Task: estimate the r2SCAN+rVV10 result for a free-standing (110) film of 8 cation layers cut from polar orthorhombic (Pca21) Hf0.5Zr0.5O2 (polar axis c, Hf and Zr in alternate planes, with 1 × (O replaced by NH) on each face per 37 Å² cell) (remark: not checked against measurements; sensitive to the arrangement of H; the k-mesh can miss a band edge).
Answer: average ionization potential of the two surfaces 5.49 eV, electron affinity averaged over both surfaces 1.65 eV and calculated energy band gap (counting any surface states) 3.9 eV

Q: What does r2SCAN+rVV10 give for a free-standing HfO2 slab (parent phase: monoclinic P21/c, orientation: (011), cation layers: 8) (nothing adsorbed on either face) (remark: the same calculation in HSE06 missed its lab check; the k-mesh can miss a band edge)?
A: The ionisation energy from the bulk band edge (mean of both faces) is 6.36 eV.

Q: What does r2SCAN+rVV10 give for a free-standing (001) film of 2 cation layers cut from polar orthorhombic (Pca21) ZrO2 (polar axis c, with 1 × (F⁻ added on the positive face and O replaced by F on the negative face) per 27 Å² cell, faces named by its polarization as cut) (remark: not checked against measurements; the film left that phase as it relaxed, and what it became depends on the search; the k-mesh can miss a band edge)?
A: The IP of the P+ surface is 8.76 eV, the ionisation energy at the polarisation's negative face is 7.90 eV, the P+ surface electron affinity is 4.56 eV, the electron affinity (negative polarization face) is 3.70 eV and the calculated energy band gap (counting any surface states) is 4.2 eV.